When SrPbGe2O6 (space group Fm-3m) is calculated with RPA@r²SCAN, the formation energy per atom is -2.01 eV/atom.
We ran RPA@r²SCAN on Cr2S3Se (space group P3m1) and found that its formation energy per atom is -0.73 eV/atom.
We ran SevenNet-l3i5 (machine-learned potential) on LiAgGaBO4 (space group I-4) and found that its Voigt–Reuss–Hill shear modulus is 43.92 GPa, its Hill-averaged Young's modulus is 116.9 GPa, its elastic stiffness c11 is 178.2 GPa, its elastic stiffness c12 is 100.9 GPa, its elastic stiffness c13 is 92.55 GPa and its elastic stiffness c33 is 127.8 GPa.
We ran DFT-LDA on BeMn2Se2Te (space group P3m1) (remark: not the ground state) and found that its highest spin moment of any atom is 4.133 μ_B.